Calculated properties

crystal, symmetry, method, remark, energy relative to the P21/m structure [meV/atom]
AuAg intermetallic, #166, HSEsol, doubtful: it includes the strain energy of another functional's geometry, 7.45
Al1 Br1 S1, #160, MS0, doubtful: it includes the strain energy of another functional's geometry, 22.41
CsKMgPb, Ama2, WC, doubtful: it includes the strain energy of another functional's geometry, 6.40
CoRhAs2, P-3m1, DFT-LDA, doubtful: it includes the strain energy of another functional's geometry, 52.64